We ran PBE0-D3(BJ)//ωB97X-D3(BJ) on dissociative electron attachment to gas-phase CFClI yielding F⁻ and CClI (remark: not checked against measurements) and found that its thermodynamic threshold (T = 0 K) is 1.19 eV.
When polar orthorhombic (Pca21) Hf0.5Zr0.5O2 with Ti on 6.25% of the cation sites ((001) film at -1% biaxial strain, one quasi-random Hf15Zr15Ti2O64 cell, uniform polarization reversal with oxygen crossing the cation planes, through Pbcm) is calculated with DFT (r2SCAN) (remark: not checked against measurements), the ferroelectric switching energy barrier is 143.1 meV per formula unit, the ΔE(reversed − initial), same dopant site occupancy is 0.4 meV per formula unit and the Psp (half the switching charge along c) is 68.3 μC cm⁻².
We ran r²SCAN ΔSCF on r²SCAN+rVV10 geometries on a C atom (in C6H5CoO; bonded to H, 2 C and Co; one of 5 alike) of the adsorbed product of the step CoCp(CO)2 → Co(C5H5)(CO)* + CO* on bare (111)-oriented iridium surface (areal coverage of 0.98 per square nanometer) (remark: its lab check passed, but had no case like this; the product may have lower forms) and found that its C 1s core-level binding energy (CLBE, Fermi-level reference, aligned to one measured peak) is 284.08 eV.
When the ligand transfer F* + AlCl(CH3)2 → Cl* + AlF(CH3)2, which hands Cl to a top La atom (originally bonded to 9 F) on (0001) LaF3 surface (cell area 1.33 nm²) is calculated with transition-state theory on r²SCAN+rVV10 (remark: this method missed its lab check on barriers; a higher saddle may lie on the way; a lower path may exist; the products lie above the transition state; the saddle may be that of another motion), the log10 of the surface reaction rate constant in s⁻¹ at 150 °C, from the adsorbed state is 6.3, the log10 of the surface reaction rate constant in s⁻¹ at 250 °C, from the adsorbed state is 7.6 and the log10 of the surface reaction rate constant in s⁻¹ at 350 °C, from the adsorbed state is 8.5.
We ran DD-RSH-CAM on Na(Y) in cubic yttrium oxide (Ia-3) (lattice site of multiplicity 8 and Wyckoff letter a, bonded to 6 O, bond lengths averaging 2.28 Å) and found that its luminescence band width at 300 K for capture of an electron by the defect with charge -1 is 0.73 eV.
When the aqueous equilibrium [Ga(H2O)6]³⁺ + H3SiO4⁻ ⇌ [Ga(H3SiO4)(H2O)5]²⁺ + H2O (ligand, in any protonation state: silicate) is calculated with ωB97M-V/SMD//B3LYP-D4 with 12 explicit outer waters (remark: this method missed its lab check; the method's mean absolute error on like measurements is 1.8 log units), the common logarithm of the equilibrium binding constant at 25 °C is 6.9 and the standard-state reaction Gibbs free energy (25 °C) is -39.2 kJ mol⁻¹.
We ran r²SCAN+rVV10 on untwisted double-layer WS2 with staggered AbA BcB stacking order (-4% in-plane biaxial strain, sites labeled bottom to top, uppercase for anions and lowercase for cations) (remark: not checked against measurements) and found that its VB edge position at K relative to E_vac on the upper side is -5.794 eV, its share of the VBM partial charge density in layer 1 from the bottom is 0.00 %, its share of the VBM partial charge density in layer 2 from the bottom is 100 %, its conduction band edge at a fraction 0.51 of the path from Γ to K with respect to the vacuum level above the slab is -4.049 eV, its layer-resolved CBM weight (layer 1, numbered bottom to top) is 56 % and its layer-resolved CBM weight (layer 2, numbered bottom to top) is 44 %.
We ran rev-vdW-DF2 on V grown pseudomorphically on monolayer MoS2 (remark: the same calculation in r2SCAN+rVV10 missed its lab check on wetting) and found that its differential formation energy per atom of monolayer 1, unstrained bulk metal reference (wetting if negative) is 1.57 eV, its energy per atom to add ML 2, referenced to strain-free bulk metal is 0.28 eV, its energy per atom to add ML 3, referenced to strain-free bulk metal is 0.46 eV and its change in surface energy on adding the first monolayer, relative to the bulk metal is 2.88 J/m².
We ran hybrid DFT (HSE06) on a H(i)-Ag(Si) pair in silicon-I (charge -1, spin 1/2, about Cs symmetry, nucleus: Si with 4 Si at 2.35 to 2.36 Å, 3.8 Å from the atom with the most spin, mean of 2 alike, the higher in axial coupling's size of 2 such) (remark: not fully relaxed; the isotropic part lacks core polarization) and found that its smallest-magnitude principal value of the ²⁹Si hyperfine tensor is -9.32 MHz, its ²⁹Si hyperfine parameter A2 (principal values ordered by magnitude) is -9.61 MHz and its largest-magnitude principal value of the ²⁹Si hyperfine tensor is -15.7 MHz.
When 3C-SiC:Sb (F-43m, 0.926% of Si sites, [Sb] = 4.5×10²⁰ cm⁻³) (periodic dopants in charge state q = 0, undoped lattice parameters from r2SCAN, w/o SOC) is calculated with LAK on r²SCAN geometries (remark: not checked against measurements), the EF − E_CBM is 0.293 eV.
When Pt2Al3 (P-3m1) (at the r2SCAN equilibrium geometry) is calculated with DFT (PBEsol), the areal ballistic conductance for transport normal to the (0001) plane is 0.328 ×10¹⁵ S/m², the areal ballistic conductance for transport normal to the (10-10) plane is 0.485 ×10¹⁵ S/m², the areal ballistic conductance for transport normal to the (11-20) plane is 0.486 ×10¹⁵ S/m² and the areal ballistic conductance for transport normal to the (10-11) plane is 0.444 ×10¹⁵ S/m².
We ran DFT-LDA on Pca2₁ ZrO2 with 6.25% Sc on cation sites, compensated by vacancies on 1.56% of O sites ((111) film, biaxial strain ε = +3%, one Zr30Sc2O63 quasirandom cell, lowest-lying unconstrained +P to −P path found, 32 f.u.) (remark: not checked against measurements; the polar phase is strongly distorted; its saddle is one of uniform reversal) and found that its ferroelectric switching energy barrier is 12.0 meV per formula unit.
When a ferroelectric o-phase (Pca21) Hf0.5Zr0.5O2 (001) layer between two grounded Ti-terminated TiN (111) contacts (8 cation planes thick, ordered alloy, rock-salt TiN strained to fit the film, abrupt single-domain model, polarization counted from cubic fluorite, with 1/2 O removed for each outermost cation at its top interface, polarized toward the top interface, at the interface that the polarization points away from) is calculated with r²SCAN+rVV10 (remark: not checked against measurements; the film became distorted at an interface), the areal density of Hf(film)–Ti(electrode) contacts is 12.6 per nm², the shortest distance from a film hafnium atom to an electrode titanium atom is 2.92 Å and the interatomic distance averaged over Hf(film)···Ti(electrode) contacts is 3.39 Å.
When a short-circuited Ag(001)/KNbO3(001)/Ag(001) capacitor with a tetragonal P4mm film (17 cation planes thick, ending in NbO2, fcc Ag strained to fit the film, abrupt single-domain model, polarity named as it started) is calculated with LDA on r²SCAN+rVV10 geometries (remark: the same calculation in HSE06 missed its lab check; the film lost most of its polarization as it relaxed; sensitive to the k-mesh; carriers spilled into the film in r2SCAN+rVV10, so barriers and fields reflect a pinned band edge, not the interface; rough, as the potential in the film isn't linear), the φBn at the interface where P points from the electrode into the film is -0.51 eV, the electron barrier height for polarization directed toward the interface is -0.46 eV, the EF − EV at the interface that the polarisation points away from is 1.99 eV and the hole injection barrier at the electrode to which the polarization points is 1.95 eV.
When a Ga atom (bonded to 4 O; 3.35 Å from the defect) at an O vacancy holding one H (charge -1; as H on metal; the missing O was bonded to 2 In and 1 Zn; nearest metals In at 1.9 Å, Zn at 2.2 Å, In at 2.2 Å, Ga at 3.3 Å and Ga at 3.6 Å) in amorphous InGaZnO4 is calculated with DFT (r2SCAN) (remark: such values missed their lab check; a learned potential made the glass; it may ionize in a larger cell; metals trap two of the electrons, and in HSE06 such forms are almost never as stable as charge +1; includes a lasting rearrangement of the glass), the ⁷¹Ga quadrupolar coupling constant C_Q is -11.4 MHz and the EFG tensor asymmetry is 0.70.
We ran r²SCAN+rVV10 on a Pca2_1 Hf0.5Zr0.5O2 (111) slab in vacuum (5 cation layers) (polar axis c, Hf and Zr in alternate planes, with 1 × (3 O replaced by 2 N) on each face per 45 Å² cell) (remark: not checked against measurements) and found that its mean bond length in cation plane 1 from the P+ surface is 2.090 Å, its mean bond length in cation plane 2 from the P+ surface is 2.153 Å, its mean bond length in cation plane 3 from the P+ surface is 2.125 Å, its mean bond length in cation plane 4 from the P+ surface is 2.152 Å and its mean bond length in cation plane 5 from the P+ surface is 2.119 Å.
When a C atom (bonded to 2 H, and to Si and Co of the surface) of intact adsorbed CH2 on CoSi2(111) (bare, Si-Co-Si termination) (areal coverage of 0.91 per square nanometer) is calculated with RPBE ΔSCF on r²SCAN+rVV10 geometries (remark: not checked against measurements), the C 1s chemical shift from carbon bonded to 4 H in the free CH4 molecule, vacuum-referenced by adding the adsorbate-free surface's work function is -3.25 eV.
We ran r²SCAN+rVV10 with HSE06 band edges on B(Cd) in wurtzite cadmium selenide (under the most favourable growth conditions for the dopant, Δμ_B = -0.15 eV and Δμ_Cd = -1.13 eV relative to the elemental phases) (remark: not checked against measurements) and found that its formation energy in the +1 charge state with the Fermi level at the valence band maximum is 0.36 eV and its defect formation energy at mid-gap is 1.16 eV.
We ran DFT (PBEsol) on the band of the O-H stretch of OH bonded to two Al (the lower in wavenumber of 2 such; 4 modes per cell) at the reacting site before the step O-H* + MoOCl4 → O-MoOCl3* + HCl on α-Al2O3(0001) (hydroxylated, bridging OH: 15.3 nm⁻²) (simulation cell of 1.4 nm²) (remark: such values missed their lab check in r2SCAN+rVV10) and found that its intensity-weighted mean harmonic frequency is 3674 cm⁻¹.
When the ligand transfer F* + AlCl(CH3)2 → CH3* + AlFCl(CH3), which hands CH3 to a top Al atom (originally bonded to 4 F and 2 O) on AlOF in amorphous form (cell area 1.39 nm²) is calculated with ωB97M-V//r²SCAN+rVV10 (remark: r2SCAN+rVV10 missed its lab check on barriers; a higher saddle may lie on the way; a lower path may exist; one site of one small amorphous model; the barrier may be largely the molecule's release from another site; the starting site has a lower form), the saddle-point energy relative to the separated reactants is 0.23 eV, the reverse activation barrier relative to the adsorbed products is 2.14 eV and the effective barrier including desorption, defined as the largest rise from any state to a later state is 2.22 eV.
When Sn diffusing interstitially in β-gallium oxide (C2/m) (path: the lowest for long-range travel along one line, charge +2) is calculated with hybrid DFT (HSE06) (remark: a rival form or path lies close; not checked against measurements), the migration volume (positive if pressure raises the barrier) is 2.0 Å^3, the strain derivative of the migration barrier for biaxial strain in the (001) plane (tensile positive) is 113 meV/% and the strain sensitivity of the diffusion (migration) barrier, ∂Em/∂ε, uniaxial stress along [100], tension positive is -44 meV/%.
We ran hybrid DFT (HSE06) on wz-Al0.75Sc0.25N:Mg,Zr with 8.33% Mg and 8.33% Zr as percentages of all cation sites (fully relaxed, single Al28Sc12Zr4Mg4N48 SQS) (remark: not checked against measurements) and found that its lattice constant a is 3.303 Å and its unit-cell parameter c is 4.992 Å.
When an F atom (in F3S; bonded to S; F-S 1.69 Å) of reacted SF4 (split into F3S (on Ru) and F (on Ru)) on bare Ru(0001) (coverage 0.99 per nm²) is calculated with r²SCAN+rVV10 (remark: other products may be lower), the height relative to the topmost heavy atom of the surface before adsorption is 3.0 Å.
We ran DFT (r2SCAN) on a freestanding [2-1-10]-oriented nanowire, 0.47 nm in diameter, of Pd2Si (palladium silicide) (P-62m) (modeled as a periodic Pd5Si3 cell of 8 atoms) (remark: partly reconstructed from the ideal cut; magnetic here, unlike the bulk, perhaps spuriously; functionals differ widely on its moments) and found that its density of states at the Fermi level is 0.258 states/(eV atom).